Within rVV10, a neutral Cu interstitial in MgMn2Cl6 (space group C2/m) (36-atom cell) (remark: not the ground state) is found to have a net spin moment of the cell of 39 μB and a largest spin moment on one atom of 4.436 μB.